DFT results

Task: estimate the r2SCAN+rVV10 result for Sn2GeSi (P-4m2).
Answer: θ_D from elastic constants 303.5 K

Task: estimate the DFT (r2SCAN) result for bcc Fe.
Answer: θ_D from elastic constants 424.9 K
In the lab, Fe (Im-3m) shows a Debye temperature of 467 K (α, bulk).

Task: estimate the CHGNet 0.3.0 (machine-learned potential) result for fcc Zr.
Answer: θ_D from elastic constants 135.5 K
When Zr (hexagonal, P63/mmc) is measured, the Debye temperature is 288 K (mean characteristic temperature).

Task: estimate the DFT (PBE) result for W2MoO9 (Cmmm).
Answer: θ_D from elastic constants 592.7 K

Task: estimate the DFT-LDA result for Pb3Si (R3m).
Answer: θ_D from elastic constants 152.9 K

Task: estimate the vdW-DF result for LaAgZn (P-6m2).
Answer: θ_D from elastic constants 197.2 K

Q: What does GFN1-xTB (tight binding) give for AlGa2As3 (P3m1)?
A: The θ_D from elastic constants is 288.0 K.

Q: What does PBEsol+D3(BJ) give for dhcp Al (P6_3/mmc)?
A: The θ_D from elastic constants is 475.2 K.
Measurements on Al (3-layer polytype, Fm-3m) find a Debye temperature of 394 K (calorimetric, Debye curve fitted where Cm = half of 3R).

Q: What does DFT (PBEsol) give for YTaC2 (R-3m)?
A: The θ_D from elastic constants is 580.0 K.

Q: What does DFT (PBE) give for RuCoAl2 (P4/mmm)?
A: The θ_D from elastic constants is 560.8 K.

Task: estimate the DFT (PBEsol) result for PbGe7 (Pmm2).
Answer: θ_D from elastic constants 277.4 K

Q: What does DFT (PBE) give for Ga3AlP2Sb2 (Amm2)?
A: The θ_D from elastic constants is 323.4 K.